First-principles data

Crystal & Case & Theory & Remark & Initial-state zinc 1s core-electron binding energy minus its mean value in the film without defects [eV] & ΔE$_{B}$(Zn 1s, initial state) with respect to the same site in the defect-free cell [eV] \\
\hline
InGaZnO$_{4}$ in a low-density amorphous state at 4.75 g/cm³ & Zn atom (bonded to 4 O; 3.85 Å from the defect) at an O vacancy holding one H (charge -1; as H on metal; the missing O was bonded to 2 In and 1 Ga; nearest metals Ga at 1.6 Å, In at 2.3 Å, Ga at 3.3 Å, In at 3.6 Å and In at 3.7 Å) & r2SCAN & not checked against measurements; a learned potential made the glass; metals trap two of the electrons, and in HSE06 such forms are almost never as stable as charge +1; without the cell's charged background, about 0.2 eV higher per unit of positive charge; with the core hole its sign may differ & -0.58 & -0.38 \\